## unpassivated Si(100) reconstructed into asymmetric dimers with p(2×2) periodicity, band of the rock of CH3 bonded to N (the 3rd highest in wavenumber of 3 such; 2 modes per cell) at the reacting site after the step SiMe3(NMe2) → SiMe3* + NMe2*, 1.2 nm² supercell
r2SCAN+rVV10 results
remark: not checked against measurements; the product may have lower forms
infrared intensity (per cell, field normal to the surface): 0.4 km/mol

## alpha-cristobalite SiO$_2$ (101) surface carrying 4.9 × 10¹⁴ single silanols/cm², band of the antisymmetric Si-O stretch of O bonded to two Si (one mode per cell) at the reacting site before the step O-SiMe3* + Si2Cl6 → O-Si(SiCl3)Cl2* + SiMe3Cl (earlier: SiMe3(NMe2) binds at O-H and loses NMe2 as HNMe2; SiCl3 = trichlorosilyl), 1.6 nm² supercell
PBEsol results
remark: not checked against measurements
infrared intensity (per cell, field normal to the surface): 360 km/mol